DFT results

According to HSE06, Sb substituting for Pb in pyrite-type lead dioxide (1 of 8 replaced) has a computed HOMO-LUMO energy gap ΔE_HL of 0.000 eV.
At the r2SCAN+D3(BJ) level, a neutral Ga vacancy (site 1 of 4) in Ga2NP (Cm) (32-atom cell) shows a computed HOMO-LUMO energy gap ΔE_HL of 0.000 eV.
According to MS-B86bl, LaFeAl₂O₆ (R3) (remark: not the ground state) has a computed HOMO-LUMO energy gap ΔE_HL of 1.521 eV.
At the r2SCAN+SOC level, In₈As₇Sb (R3) shows a computed HOMO-LUMO energy gap ΔE_HL of 0.058 eV.
According to RS-DDH, Bi substituting for Te in SrAgTeF (P4/nmm) (1 of 8 replaced) has a computed HOMO-LUMO energy gap ΔE_HL of 0.000 eV and a maximum atom-resolved spin moment of 0.278 μ_B.
At the HSE06 level, Ti substituting for V in BaV2P4O14 (P-1) (1 in 4) shows a computed HOMO-LUMO energy gap ΔE_HL of 2.053 eV, a total spin magnetic moment of the cell of 7 μ_B and a maximum atom-resolved spin moment of 1.658 μ_B.
At the BLYP level, a neutral O vacancy (site 3 of 3) in ScVP2O8 (C2/m) (36-atom cell) shows a computed HOMO-LUMO energy gap ΔE_HL of 0.288 eV.
According to PBEsol+D3, Si substituting for Al (site 2 of 2) in Ga₂AlSb₃ (Cm) (dopant: Si, 25%) has a computed HOMO-LUMO energy gap ΔE_HL of 0.000 eV.
According to MS0, a neutral H interstitial in Y2MnSnO6 (R3) (40-atom cell) has a computed HOMO-LUMO energy gap ΔE_HL of 0.365 eV.
At the LDA level, a neutral In vacancy defect (site 5 of 6) in In₆PAs₄Sb (P3m1) (36-atom supercell) shows a computed HOMO-LUMO energy gap ΔE_HL of 0.000 eV.
According to mBEEF, Ga6Al2N3As5 (P1) has a computed HOMO-LUMO energy gap ΔE_HL of 0.000 eV.
At the LDA level, SnPtS₂Se₂ (C2) shows a computed HOMO-LUMO energy gap ΔE_HL of 0.000 eV.